Simulation summary

r²SCAN gives an H atom (neighbours Zn at 1.79 Å (which has 4 O), In at 2.43 Å (5 O); nearest O at 2.14 and 2.25 Å) with the most spin in its sphere at interstitial H (charge 0; as H on metal; nearest metals Zn at 1.8 Å, In at 2.4 Å, Zn at 2.5 Å, In at 2.9 Å and Ga at 3.2 Å) in low-density amorphous InGaZnO₄ (5.53 g/cm³) (remark: a learned potential made the glass; this form is never the stable one in HSE06) a s-like net spin within the atom's PAW radius of 0.261 electrons.

r²SCAN predicts that a Ga atom (neighbours O at 1.87, 1.89, 1.92, 1.94 and 2.06 Å; nearest metal Ga at 2.89 Å; 4.52 Å from the defect) at an O vacancy (charge +1; the missing O was bonded to 2 Ga; nearest metals Ga at 1.9 Å, Ga at 2.9 Å, Ga at 3.1 Å, Ga at 3.4 Å and Ga at 3.5 Å) in amorphous Ga₂O₃ (remark: a learned potential made the glass; this form is never the stable one in HSE06) has a s-like net spin within the atom's PAW radius of 0.002 electrons, a l = 1 projected spin population in the atom's PAW augmentation sphere of 0.000 electrons and a local d spin magnetization in the PAW sphere of 0.001 electrons.

LAK on r²SCAN geometries gives a Ga atom (neighbours O at 1.82, 1.86 and 1.88 Å; nearest metal In at 3.25 Å; 2.13 Å from the defect) with the most spin in its sphere at an O vacancy (charge +1; the missing O was bonded to 1 In and 2 Ga; nearest metals Ga at 2.1 Å, Ga at 2.5 Å, In at 2.6 Å, In at 3.3 Å and Ga at 3.3 Å) in a-In-Ga-O (cation ratio In:Ga = 2:1) (remark: a learned potential made the glass; it may ionize in a larger cell; this form is never the stable one in HSE06) a s-like net spin within the atom's PAW radius of 0.122 electrons, a l = 1 projected spin population in the atom's PAW augmentation sphere of 0.098 electrons and a local d spin magnetization in the PAW sphere of -0.001 electrons.

LAK on r²SCAN geometries gives an In atom (neighbours O at 2.13, 2.14, 2.16, 2.20, 2.31 and 2.43 Å; nearest metal Zn at 3.11 Å; 4.53 Å from the defect) at an O vacancy (charge +1; the missing O was bonded to 3 In and 1 Zn; nearest metals In at 2.1 Å, In at 2.5 Å, Zn at 2.6 Å, In at 2.9 Å and Zn at 3.4 Å) in a-In-Zn-O (cation ratio In:Zn = 1:1) (remark: a learned potential made the glass; it may ionize in a larger cell; this form is never the stable one in HSE06) a s-like net spin within the atom's PAW radius of 0.003 electrons, a l = 1 projected spin population in the atom's PAW augmentation sphere of 0.002 electrons and a local d spin magnetization in the PAW sphere of 0.001 electrons.

r²SCAN predicts that an O atom (neighbours Ga at 1.90 Å (which has 4 O), Ga at 1.91 Å (3 O), Zn at 2.04 Å (4 O), Zn at 2.30 Å (5 O); 2.41 Å from the defect) at an O vacancy (charge +1; the missing O was bonded to 2 Ga and 1 Zn; nearest metals Ga at 1.6 Å, Zn at 2.6 Å, Ga at 2.7 Å, Ga at 3.1 Å and Zn at 3.2 Å) in a-Ga-Zn-O (cation ratio Ga:Zn = 1:1) (remark: a learned potential made the glass; this form is never the stable one in HSE06) has a s-like net spin within the atom's PAW radius of 0.011 electrons and a l = 1 projected spin population in the atom's PAW augmentation sphere of 0.050 electrons.

r²SCAN predicts that an In atom (neighbours O at 2.08, 2.12, 2.15 and 2.28 Å; nearest metal Ga at 3.06 Å; 1.82 Å from the defect) with the most spin in its sphere at an O vacancy (charge +1; the missing O was bonded to 3 In; nearest metals In at 1.8 Å, In at 2.1 Å, In at 2.3 Å, In at 3.1 Å and Ga at 3.3 Å) in a-InGaZnO (In:Ga:Zn = 2:1:1) (remark: a learned potential made the glass; it may ionize in a larger cell; this form is never the stable one in HSE06) has a s-like net spin within the atom's PAW radius of 0.101 electrons, a l = 1 projected spin population in the atom's PAW augmentation sphere of 0.061 electrons and a local d spin magnetization in the PAW sphere of 0.004 electrons.

HSE06 on r²SCAN geometries gives an O atom (neighbours Ga at 1.83 Å (which has 3 O), Ga at 1.89 Å (5 O), Ga at 1.99 Å (5 O); 2.93 Å from the defect) at an O vacancy (charge +1; the missing O was bonded to 3 Ga; nearest metals Ga at 1.8 Å, Ga at 1.8 Å, Ga at 2.1 Å, Ga at 3.6 Å and Ga at 3.7 Å) in amorphous In-Ga oxide (In:Ga = 1:5) (remark: a learned potential made the glass; this form is never the stable one in HSE06) a s-like net spin within the atom's PAW radius of 0.006 electrons and a l = 1 projected spin population in the atom's PAW augmentation sphere of 0.055 electrons.

HSE06 on r²SCAN geometries gives a Zn atom (neighbours O at 1.95, 1.96 and 1.97 Å; nearest metal Zn at 2.84 Å; 2.08 Å from the defect) with the most spin in its sphere at an O vacancy (charge +1; the missing O was bonded to 4 Zn; nearest metals Zn at 1.9 Å, Zn at 2.1 Å, Zn at 2.3 Å, Zn at 3.1 Å and In at 3.5 Å) in amorphous In-Ga-Zn oxide (In:Ga:Zn = 1:1:4) (remark: a learned potential made the glass; this form is never the stable one in HSE06) a s-like net spin within the atom's PAW radius of 0.058 electrons, a l = 1 projected spin population in the atom's PAW augmentation sphere of 0.053 electrons and a local d spin magnetization in the PAW sphere of 0.001 electrons.

r²SCAN gives a Ga atom (neighbours O at 1.81, 1.85, 1.88 and 1.94 Å; nearest metal Zn at 2.82 Å; 2.52 Å from the defect) at interstitial H (charge 0; as H on metal; nearest metals Zn at 1.8 Å, Zn at 1.8 Å, Ga at 2.5 Å, Zn at 2.9 Å and Zn at 3.0 Å) in amorphous In-Ga-Zn oxide (In:Ga:Zn = 1:1:2) (remark: a learned potential made the glass; the structure isn't a minimum in HSE06; this form is never the stable one in HSE06) a s-like net spin within the atom's PAW radius of -0.002 electrons, a l = 1 projected spin population in the atom's PAW augmentation sphere of -0.004 electrons and a local d spin magnetization in the PAW sphere of -0.001 electrons.

r²SCAN gives an O atom (neighbours Ga at 1.88 Å (which has 4 O), In at 2.08 Å (6 O), In at 2.16 Å (5 O); 3.24 Å from the defect) at an O vacancy holding two H (charge +1; as H2; the missing O was bonded to 1 In, 2 Ga and 1 Zn; nearest metals Ga at 2.1 Å, Ga at 2.3 Å, In at 2.4 Å, Zn at 2.8 Å and Ga at 3.4 Å) in amorphous In-Ga-Zn oxide (In:Ga:Zn = 2:3:1) (remark: a learned potential made the glass; this form is never the stable one in HSE06) a s-like net spin within the atom's PAW radius of 0.011 electrons and a l = 1 projected spin population in the atom's PAW augmentation sphere of 0.042 electrons.

r²SCAN predicts that an In atom (neighbours O at 2.04, 2.12, 2.17, 2.21 and 2.25 Å; nearest metal In at 3.13 Å; 3.01 Å from the defect) at an O vacancy holding one H (charge 0; as H on metal; the missing O was bonded to 3 In and 1 Ga; nearest metals In at 2.2 Å, Ga at 2.5 Å, In at 2.7 Å, In at 2.9 Å and Zn at 3.4 Å) in amorphous In-Ga-Zn oxide (In:Ga:Zn = 5:1:6) (remark: a learned potential made the glass; it may ionize in a larger cell; this form is never the stable one in HSE06) has a s-like net spin within the atom's PAW radius of 0.003 electrons, a l = 1 projected spin population in the atom's PAW augmentation sphere of 0.002 electrons and a local d spin magnetization in the PAW sphere of 0.001 electrons.

r²SCAN predicts that an O atom (neighbours Zn at 1.93 Å (which has 3 O), Zn at 1.94 Å (4 O), Zn at 2.04 Å (4 O), Zn at 2.10 Å (4 O); 2.91 Å from the defect) at an O vacancy (charge +1; the missing O was bonded to 4 Zn; nearest metals Zn at 1.5 Å, Zn at 2.0 Å, Zn at 2.0 Å, Zn at 2.9 Å and Zn at 3.5 Å) in a-Ga-Zn-O (cation ratio Ga:Zn = 1:5) (remark: a learned potential made the glass; this form is never the stable one in HSE06) has a s-like net spin within the atom's PAW radius of 0.004 electrons and a l = 1 projected spin population in the atom's PAW augmentation sphere of 0.052 electrons.

HSE06 on r²SCAN geometries gives a Ga atom (neighbours O at 1.84, 1.86 and 1.86 Å; nearest metal Ga at 2.85 Å; 1.84 Å from the defect) with the most spin in its sphere at an O vacancy holding one H (charge 0; as H on metal; the missing O was bonded to 3 Ga; nearest metals Ga at 1.8 Å, Ga at 1.8 Å, Ga at 2.0 Å, Ga at 3.5 Å and Zn at 3.5 Å) in amorphous In-Ga-Zn oxide (In:Ga:Zn = 1:3:2) (remark: a learned potential made the glass; it may ionize in a larger cell; this form is never the stable one in HSE06) a s-like net spin within the atom's PAW radius of 0.080 electrons, a l = 1 projected spin population in the atom's PAW augmentation sphere of 0.085 electrons and a local d spin magnetization in the PAW sphere of 0.010 electrons.

r²SCAN predicts that an O atom (neighbours Ga at 1.84 Å (which has 4 O), Zn at 1.91 Å (4 O), Zn at 1.99 Å (5 O); 2.96 Å from the defect) at an O vacancy holding one H (charge 0; as H on metal; the missing O was bonded to 3 Ga; nearest metals Ga at 1.5 Å, Ga at 2.0 Å, Ga at 2.7 Å, Zn at 2.8 Å and Zn at 3.4 Å) in a-Ga-Zn-O (cation ratio Ga:Zn = 2:1) (remark: a learned potential made the glass; this form is never the stable one in HSE06) has a s-like net spin within the atom's PAW radius of 0.007 electrons and a l = 1 projected spin population in the atom's PAW augmentation sphere of 0.081 electrons.

HSE06 on r²SCAN geometries predicts that an In atom (neighbours O at 2.00, 2.10, 2.16, 2.17 and 2.27 Å; nearest metal Zn at 3.10 Å; 4.78 Å from the defect) at an O vacancy holding one H (charge 0; as H on metal; the missing O was bonded to 1 In and 2 Ga; nearest metals Ga at 1.9 Å, Ga at 1.9 Å, Zn at 3.0 Å, Ga at 3.1 Å and Ga at 3.2 Å) in a-InGaZnO (In:Ga:Zn = 1:2:1) (remark: a learned potential made the glass; this form is never the stable one in HSE06) has a s-like net spin within the atom's PAW radius of 0.010 electrons, a l = 1 projected spin population in the atom's PAW augmentation sphere of 0.007 electrons and a local d spin magnetization in the PAW sphere of 0.001 electrons.

r²SCAN predicts that an In atom (neighbours O at 2.15, 2.20, 2.20 and 2.30 Å; nearest metal Zn at 2.64 Å; 3.83 Å from the defect) with the most spin in its sphere at an O vacancy (charge +1; the missing O was bonded to 3 In and 1 Zn; nearest metals In at 2.3 Å, In at 2.4 Å, Zn at 2.5 Å, In at 2.8 Å and Ga at 3.0 Å) in a-InGaZnO (In:Ga:Zn = 2:1:3) (remark: a learned potential made the glass; this form is never the stable one in HSE06) has a s-like net spin within the atom's PAW radius of 0.150 electrons, a l = 1 projected spin population in the atom's PAW augmentation sphere of 0.101 electrons and a local d spin magnetization in the PAW sphere of 0.002 electrons.

r²SCAN gives an O atom (neighbours Ga at 1.84 Å (which has 4 O), In at 2.12 Å (5 O), In at 2.20 Å (5 O); 2.53 Å from the defect) at an O vacancy (charge +1; the missing O was bonded to 2 In and 1 Ga; nearest metals In at 1.9 Å, In at 2.0 Å, Ga at 2.3 Å, Ga at 3.6 Å and Ga at 3.6 Å) in a-In-Ga-O (cation ratio In:Ga = 1:1) (remark: a learned potential made the glass; this form is never the stable one in HSE06) a s-like net spin within the atom's PAW radius of 0.006 electrons and a l = 1 projected spin population in the atom's PAW augmentation sphere of 0.040 electrons.

HSE06 on r²SCAN geometries gives a Zn atom (neighbours O at 1.91, 2.00 and 2.08 Å; nearest metal Ga at 2.77 Å; 3.38 Å from the defect) at an O vacancy holding one H (charge 0; as H on metal; the missing O was bonded to 3 Ga; nearest metals Ga at 1.8 Å, Ga at 1.9 Å, Ga at 2.8 Å, Ga at 2.9 Å and Zn at 3.4 Å) in a-Ga-Zn-O (cation ratio Ga:Zn = 5:1) (remark: a learned potential made the glass; the structure isn't a minimum in HSE06; this form is never the stable one in HSE06) a s-like net spin within the atom's PAW radius of 0.062 electrons, a l = 1 projected spin population in the atom's PAW augmentation sphere of 0.051 electrons and a local d spin magnetization in the PAW sphere of 0.005 electrons.

LAK on r²SCAN geometries predicts that a Ga atom (neighbours O at 1.83, 1.87, 1.91 and 1.97 Å; nearest metal Zn at 3.14 Å; 4.42 Å from the defect) at an O vacancy (charge +1; the missing O was bonded to 2 Ga and 1 Zn; nearest metals Ga at 1.7 Å, Ga at 1.7 Å, Zn at 2.0 Å, Zn at 3.1 Å and Zn at 3.5 Å) in amorphous In-Ga-Zn oxide (In:Ga:Zn = 1:3:6) (remark: a learned potential made the glass; this form is never the stable one in HSE06) has a s-like net spin within the atom's PAW radius of 0.008 electrons, a l = 1 projected spin population in the atom's PAW augmentation sphere of 0.007 electrons and a local d spin magnetization in the PAW sphere of 0.001 electrons.

r²SCAN gives an O atom (neighbours Ga at 1.88 Å (which has 4 O), In at 2.15 Å (3 O), In at 2.24 Å (5 O), In at 2.52 Å (6 O); 3.09 Å from the defect) at an O vacancy (charge +1; the missing O was bonded to 2 In and 1 Zn; nearest metals In at 1.5 Å, In at 2.5 Å, Zn at 2.7 Å, Ga at 3.2 Å and In at 3.5 Å) in amorphous In-Ga-Zn oxide (In:Ga:Zn = 3:1:1) (remark: a learned potential made the glass; this form is never the stable one in HSE06) a s-like net spin within the atom's PAW radius of 0.005 electrons and a l = 1 projected spin population in the atom's PAW augmentation sphere of 0.055 electrons.